DFT results

With r²SCAN+U, we obtain for Pt2NiF8 (C2/m, monoclinic) an avg. Bader vol. (Ni) of 8.7 Å³, an avg. Bader vol. (Pt) of 14.7 Å³ and an avg. Bader vol. (F) of 12.6 Å³. With r²SCAN, we obtain for PtBaSi2 (Pmmn, orthorhombic) an avg. Bader vol. (Ba) of 27.8 Å³, an avg. Bader vol. (Pt) of 26.9 Å³ and an avg. Bader vol. (Si) of 17.8 Å³.